Calculated properties

According to r2SCAN+rVV10, tetragonal RbBaTaO4 (P4/nmm) has a ΔH_f of -3.0 eV atom⁻¹.
At the r2SCAN+rVV10 level, tetragonal Ba2CeN2 (P4/nmm) shows a ΔH_f of -0.9 eV atom⁻¹.
When LiNO3 (R-3c) is measured, the formation enthalpy is -483.1 kJ/mol (298 K). At the DFT (r2SCAN) level, rhombohedral LiNO3 (R-3c) shows a ΔH_f of -1.0 eV atom⁻¹.
At the DFT (r2SCAN) level, monoclinic RhPt5Ge2 (P2/m) shows a ΔH_f of -0.3 eV atom⁻¹.
According to r2SCAN+rVV10, Zr2VW2ReO16 (P-1) has a ΔH_f of -2.5 eV atom⁻¹.
At the DFT (r2SCAN) level, rhombohedral NdZnPO (R-3m) shows a ΔH_f of -2.0 eV atom⁻¹.
According to DFT (r2SCAN), ThCoGe2 (Immm) has a ΔH_f of -0.6 eV atom⁻¹.
At the r2SCAN+rVV10 level, tetragonal Sc9Bi5O5 (P4/n) shows a ΔH_f of -2.2 eV atom⁻¹.
According to DFT (r2SCAN), orthorhombic Sc12ReCo2Si2Sb (Immm) has a ΔH_f of -0.5 eV atom⁻¹.
According to hybrid DFT (HSE06), TiVO3 (R3c) has a ΔH_f of -3.0 eV atom⁻¹.
At the r2SCAN+U level, triclinic Nd3Cu2GeTaTe4S3O28 (P1) shows a ΔH_f of -2.0 eV atom⁻¹.
At the DFT (r2SCAN) level, tetragonal ThNi2P2 (P4/nmm) shows a ΔH_f of -1.1 eV atom⁻¹.